Computed values

* CaCu2As2 (P4/nmm), (100) surface, 6.2 Å film: r2SCAN meta-GGA work function 4.4 eV
* Cu2InBS4 (I-4): r2SCAN meta-GGA lattice constant a 5.219 Å, lattice constant c 10.26 Å
* TiTaAl (No. 194): EAM (force field) (remark: without LO-TO splitting) top optical phonon 291 cm-1
* ordered Sn0.6Ge0.4Se2 (No. 2), neutral interstitial tin (Sn_i), 30-atom simulation cell: rVV10 density of states within about 0.4 eV of the Fermi level 0.298 states/eV per atom
* La2Zn2Al3 (No. 63), yttrium substituting for lanthanum (Y_La) (12-fold site), dopant: Y, 12.5%: mBEEF density of states within about 0.4 eV of the Fermi level 0.492 states/eV per atom
* YRh4Si2 (No. 136), gallium substituting for silicon (Ga_Si), on 1 of 8 sublattice sites: r2SCAN+SOC density of states within about 0.4 eV of the Fermi level 0.619 states/eV per atom
* Y5Ge3O (No. 193): mTASK density of states within about 0.4 eV of the Fermi level 0.328 states/eV per atom
* PdCu3 (No. 194), (0001) slab, 8.4-Å-thick slab: DFT (PBEsol) work function 5.0 eV
* Ge2BiInTe5 (P3m1), Pb substituting for In, 1 in 4: r2SCAN+rVV10 density of states within about 0.4 eV of the Fermi level 0.229 states/eV per atom
* MgSc4Zr (No. 123), (110) slab, 11.3-Å-thick slab: DFT (PBEsol) work function 3.2 eV
* CaYPt4In2 (No. 187), neutral interstitial calcium (Ca_i), 32-atom simulation cell: HSE06 hybrid DFT density of states within about 0.4 eV of the Fermi level 0.374 states/eV per atom
* PdAu4In2 (No. 65), cadmium substituting for indium (Cd_In), on 1 of 8 sublattice sites: HSE06 hybrid DFT substitution energy 0.1 eV
* Rb2CaZn2Se4 (No. 12), neutral calcium vacancy (V_Ca), 36-atom supercell, referenced to the pure elements: PET-OMat-S (machine-learned potential) defect formation energy 5.7 eV
* ScRu2Ge2 (No. 139): HSE06 hybrid DFT density of states within about 0.4 eV of the Fermi level 0.347 states/eV per atom, shear modulus (Hill average) 54.35 GPa, Young's modulus (Hill average) 146.6 GPa, elastic constant C11 249.3 GPa, elastic constant C12 132.0 GPa, elastic constant C13 111.2 GPa
* TiSn3S6Se2 (No. 5), tellurium substituting for selenium (Te_Se), on 1 of 4 sublattice sites: HSE06 hybrid DFT substitution energy 0.6 eV
* AuCu (No. 221), (110) slab, 10.8-Å-thick slab: r2SCAN+SOC surface energy 1.2 J/m2